Simulation summary

WSi2 (I4/mmm), F trapped at a vacancy of W, F next to 1 Si, including the vacancy's formation, F taken from HF with release of H2, removed W referred to the pure element; RPBE on rescaled r2SCAN geometries (remark: not checked against measurements; vacancy energies converge slowly with the cell's size in this crystal); solution energy (without zero-point energy) 4.40 eV; solution energy (with zero-point energy from r2SCAN) 4.35 eV
IrO2 (P42/mnm), S trapped at a vacancy of Ir, S next to 3 O, including the vacancy's formation, S taken from S2 gas, removed Ir referred to the pure element; r2SCAN meta-GGA (remark: not checked against measurements); solution energy (without zero-point energy) 2.36 eV; solution energy (with zero-point energy) 2.42 eV
Ta4N3 (I4/mmm), Fe replacing N, vacancy-ordered rock-salt structure, lowest-energy inequivalent site; optB86b-vdW on r2SCAN geometries (remark: not checked against measurements); solution energy (against bulk Fe and N2) 5.60 eV
TaC (Fm-3m), Ca replacing Ta; RPBE on r2SCAN geometries (remark: not checked against measurements); solution energy (against bulk Ca and bulk Ta) 1.87 eV
AlIr (Pm-3m), Cd replacing Al; r2SCAN meta-GGA (remark: not checked against measurements; the ideal crystal is unstable in this method); solution energy (against bulk Cd and bulk Al) 2.50 eV
Mo3Al (Pm-3n), Cr on Al's site; r2SCAN meta-GGA (remark: not checked against measurements); solution energy (against bulk Cr and bulk Al) 1.95 eV
MoSi2 (I4/mmm), Rh replacing Si; RPBE on r2SCAN geometries (remark: not checked against measurements; may not be converged with the cell's size); solution energy (against bulk Rh and bulk Si) 2.39 eV
Ga2O3 with an amorphous structure, one N2 molecule, min.-energy site, 1 cell, d(center–nearest atom) = 2.19 Å in pristine glass, min. contact d(N···O) = 2.51 Å; r2SCAN+rVV10 (remark: not checked against measurements; a learned potential made the glass; bonds of the glass change); solution energy (from the free gas, negative if bound) 0.94 eV; zero-point correction to the solution energy 0.06 eV